Task: estimate the PET-MAD-S 1.6+D3(BJ) (machine-learned potential) result for FH2K2Rb [I4/mmm].
Answer: Hill-averaged shear modulus G_H 13.68 GPa, Hill Young's modulus E_H 33.54 GPa, elastic modulus C11 38.10 GPa, elastic modulus C12 18.77 GPa, elastic modulus C13 5.26 GPa and elastic modulus C33 48.61 GPa